Simulation summary

With HSE06, we obtain for the (100) face of tetragonal EuRhSi$_3$ (europium rhodium silicide) [I4mm] (d$_{slab}$ = 6.2 Å) a mean density of states in a window of roughly ±0.2 eV centred on E$_F$ of 0.278 states/eV per atom, a spin polarisation near the Fermi level of 9.31 % and a largest single-site spin moment (m$_{max}$) of 6.933 μB.

Calculations on a Cu substitutional on Au in tetragonal La-Au-Ga compound La$_2$AuGa$_7$ [P$\bar{4}$m2] (1 of 4 replaced) with HISS yield a mean density of states in a window of roughly ±0.4 eV centred on E$_F$ of 0.207 states/eV per atom.